a mean-field microkinetic model on optB88-vdW//rev-vdW-DF2 (worse than guessing on published processes) gives thermal ALD of rhodium on Rh(111) with [RhCl(CO)2]2 as the precursor, followed by O3 and then H2 (doses: 10 Pa for 2 s then 100 Pa for 10 s then 100 Pa for 10 s, with 5 s purges) (remark: this model missed its lab check; the model has no sink for the precursor's carbon, so any that stays limits growth; unlimited, CVD-like growth from an endless supply of gas) a net growth per cycle (GPC) of Rh at 300 °C of 10 atoms/nm² and a net growth per cycle (GPC) of Rh at 400 °C of 200 atoms/nm².